crystal  symmetry  case  functional  remark  ionization energy [eV]
calcium carbonate-IIIb (0 0 1)  No. 2  12.4 Å slab  DFT-PBEsol  -  5.82
Sr2SiO4  Fddd  (010) surface, 7.6 Å film  DFT-PBEsol  -  5.03
cubic thallium rhenium chloride Tl2ReCl6 (1 1 1)  No. 225  11.2 Å slab  DFT-HSE06  not the ground state  6.80
Zn6S5Se  P31m  (10-10) surface, 11.4 Å film  r2SCAN+SOC  -  6.27
UGeO4  I41/a  (001) surface, 5.5 Å film  DFT-r2SCAN  doubtful: the cell isn't fully relaxed  4.80
KAuTe2  P4/mbm  (100) surface, 4.0 Å film  WC  -  4.95
monoclinic yttrium molybdenum nitride YMoN3 (1 1 0)  No. 11  8.9 Å slab  DFT-r2SCAN  -  5.55
orthorhombic WSeTe  No. 59  nanosheet, layer count 2  HISS  -  5.22
monoclinic Cu2Ge3O8 (1 0 0)  No. 12  14.4 Å slab  r2SCAN+D3(BJ)  not the ground state  6.06
monoclinic ordered Ge0.5Si0.5O2 (0 1 0)  No. 7  14.2 Å slab  DFT-PBEsol  -  8.05
CoO8Cl2  -  Br-on-Cl substitution (BrCl) in a sheet, substitution level 1/6  r2SCAN+rVV10  -  7.66
Cd2Zn3STe4  R3m  (11-20) surface, 6.5 Å film  DFT (LDA)  -  5.57
Ga4AlN2As3  R3m  (11-20) surface, 7.3 Å film  DFT (LDA)  -  5.30
NaTaOCl4  -  nanosheet  DFT-HSE06  -  8.85
rhombohedral titanium tin sulfide TiSn2S6  No. 148  nanosheet, layer count 2  r2SCAN+D3(BJ)  doubtful: the cells may differ in a second way, such as a distortion that only some of them made, so their differences needn't come from the stated change  7.09
orthorhombic In3PAs2 (1 0 0)  No. 44  6.4 Å slab  DFT-HSE06  -  5.40
hexagonal MoSeTe  No. 186  nanosheet, layer count 2  DFT (LDA)  doubtful  5.75
trigonal ordered AlAs0.25Sb0.75 (11-20)  No. 156  10.6 Å slab  DFT-r2SCAN  -  5.24
La3CuO6  -  (110) film, about 10 Å thick (on the ordered crystal's own axes), with S for the outermost O  OFR2  -  5.57
magnesium zinc oxide Mg2ZnO3  -  (001) surface slab, approx. thickness: 13 Å, orientation: {100} (parent cubic basis), substitution: Cd for outermost Zn  HSE12s  -  3.62
Li2PdI6  -  K substituting for Li in a sheet, 1 in 8  HISS  -  7.05
ZnGaNO  Pmc21  (010) surface, 5.6 Å film  LAK  -  6.04
orthorhombic cesium yttrium mercury selenide CsYHgSe3 (1 1 0)  No. 63  4.1 Å slab  DFT-r2SCAN  -  5.06
cesium sodium scandium hydride Cs2NaScH6  -  (110) surface slab, ~9 Å thick, outermost H replaced by F  DFT-r2SCAN  -  5.38
trigonal potassium chromium osmium oxide KCrOsO6 (11-20)  No. 149  10.2 Å slab  DFT-PBEsol  not the ground state  5.54
rhombohedral CuBiSeTe  No. 166  nanosheet, thickness 1 layer  r2SCAN+rVV10  -  5.23
orthorhombic ordered Mg0.5Hg0.5S (0 1 0)  No. 26  7.0 Å slab  vdW-DF  -  6.07
gadolinium(III) oxide (Gd2O3)  -  (11-20) surface slab, ~7 Å thick, outermost Gd replaced by Ga  DFT-r2SCAN  -  6.72
tetragonal ordered In0.4Ga0.6P (1 0 0)  No. 119  7.9 Å slab  DFT-HSE06  -  5.65
monoclinic copper cadmium aluminum telluride CuCdAlTe3 (0 1 0)  No. 8  8.7 Å slab  DFT-PBEsol  -  4.99
Co2Se3  -  (0001) film, about 10 Å thick  DFT-HSE06  doubtful: the cell's symmetry or starting geometry may have kept it from a lower structure  4.86
monoclinic trilithium tantalate (Li3TaO4)  No. 12  (0 1 0) slab, 7.6 Å slab  HISS+SOC  -  8.57